DFT results

Within DFT (r2SCAN), ScP5 in P21/m is found to have a magnetic moment per atom of 0.00 μB per atom.
T′-La$_{2}$PdO$_{4}$ in I4/mmm, tetragonal was studied in DFT (r2SCAN), where its E$_{f}$ equals -2.82 eV atom⁻¹.